{"formula": "kesterite Cu2NiSnSe4", "case": "Bi dopant on a Sn site (Bi(Sn)), 1 of 4 replaced", "xc": "r2SCAN meta-GGA", "energy of substitution [eV]": 0.74}
{"formula": "VWN2", "sg": "Pmm2", "case": "Nb substituting for V, 1 in 8", "xc": "PET-OMat-S (machine-learned potential)", "energy of substitution [eV]": 0.48}
{"formula": "MnSe", "sg": "C2/m, monoclinic", "case": "I dopant on a Se site (I(Se)), biaxial ε∥ = +2% on (11-20), doping level 1/18", "xc": "MACE-MPA-0 (machine-learned potential)", "energy of substitution [eV]": 1.09}
{"formula": "Zn2SiO4-II", "case": "Cu dopant on a Zn site (Cu(Zn)), 1 of 8 replaced", "xc": "DFT (PBE)", "energy of substitution [eV]": 2.45}
{"formula": "BN", "sg": "P-6m2, hexagonal", "case": "Si dopant on a N site (Si(N)) (site 1 of 2), 1 of 24 replaced", "xc": "optB88-vdW", "remark": "doubtful: it includes the strain energy of another functional's geometry", "energy of substitution [eV]": 8.44}
{"formula": "TaNbCo6", "sg": "P4/mmm, tetragonal", "case": "Ti dopant on a Ta site (Ti(Ta)), 1 of 4 replaced", "xc": "MACE-MPA-0 (machine-learned potential)", "energy of substitution [eV]": -0.14}
{"formula": "β-PbO", "case": "Sb dopant on a Pb site (Sb(Pb)), 1 of 16 replaced", "xc": "DFT-LDA", "remark": "doubtful: it includes the strain energy of another functional's geometry", "energy of substitution [eV]": 0.51}
{"formula": "MgAl2O4", "sg": "I41/amd, tetragonal", "case": "Sb dopant on a Mg site (Sb(Mg)), 1 of 4 replaced", "xc": "DFT (PBE)", "energy of substitution [eV]": 8.15}
{"formula": "TaWMoN3", "sg": "P3m1, trigonal", "case": "vanadium dopant on a W site, 1 of 4 replaced", "xc": "DFT (PBE)", "remark": "doubtful: it includes the strain energy of another functional's geometry", "energy of substitution [eV]": -2.49}
{"formula": "BeTeO4", "sg": "I-4, tetragonal", "case": "In dopant on a Be site (In(Be)), 1 of 5 replaced", "xc": "DFT (PBEsol)", "energy of substitution [eV]": 3.24}
{"formula": "rock-salt NbC", "sg": "Fm-3m", "case": "Ta substituting for Nb, 1 in 16", "xc": "DFT-LDA", "remark": "doubtful: it includes the strain energy of another functional's geometry", "energy of substitution [eV]": -0.10}
{"formula": "W3Ge2Si4", "sg": "C2/m, monoclinic", "case": "Sb dopant on a Si site (Sb(Si)) (next to 2 Ge, 3 Si and 5 W), 1 of 12 replaced", "xc": "DFT-LDA", "remark": "doubtful: it includes the strain energy of another functional's geometry", "energy of substitution [eV]": 2.34}
{"formula": "Ga3AlAs4", "sg": "P-42m, tetragonal", "case": "Fe dopant on a Ga site (Fe(Ga)) (site 2 of 2), biaxial ε∥ = -1.2% on (001), doping level 1/12", "xc": "WC", "energy of substitution [eV]": 1.89}
{"formula": "MoSeTe", "sg": "P-3m1, trigonal", "case": "As dopant on a Se site (As(Se)), 1 of 8 replaced", "xc": "rev-vdW-DF2", "energy of substitution [eV]": 1.20}
{"formula": "In2CTe", "sg": "R3m", "case": "N substituting for C, 1 in 7", "xc": "WC", "remark": "doubtful: it includes the strain energy of another functional's geometry", "energy of substitution [eV]": -1.40}
{"formula": "PtBiTe", "sg": "P213, cubic", "case": "Br dopant on a Te site (Br(Te)), 1 of 8 replaced", "xc": "DFT-LDA", "remark": "doubtful: it includes the strain energy of another functional's geometry", "energy of substitution [eV]": 0.22}